PBE+D3(BJ) gives VWS3Se (space group P3m1) an average volume per atom of 17 Å^3/atom.
LDA predicts that GeBi<sub>4</sub>Te<sub>7</sub> (space group P-3m1, trigonal) has an average electron effective mass of 0.11 m_e. As measured, GeBi4Te7 (P-3m1) has an electron mass of 0.27 m_e (conductivity mass, strongly degenerate n-type, reflectivity).
HSE06@PBE predicts that Zr<sub>2</sub>HfO<sub>6</sub> (space group I4/mmm, tetragonal) (at p = 3 GPa) has a calculated band gap of 5.4 eV.
r2SCAN gives YInAlGaO6 (space group R3) (+0.5% biaxial strain in the (0001) plane) a calculated band gap of 3.4 eV.